Calculated properties

DFT-r2SCAN gives Hf1 Mo4 Ta5 in P4/mmm a reflectance (450 nm) of 51 %, a reflectance (550 nm) of 52 %, a reflectance (633 nm) of 53 % and a reflectance (650 nm) of 53 %.
r2SCAN+rVV10 gives Ce1 Cu2 Na2 Te4 in C2/m an elastic constant (C44) of 6.7 GPa, an elastic constant (C55) of 6.7 GPa, an elastic constant (C66) of 11.5 GPa, an elastic constant (C15) of 5.7 GPa, an elastic constant (C25) of 1.2 GPa and an elastic constant (C35) of -0.2 GPa.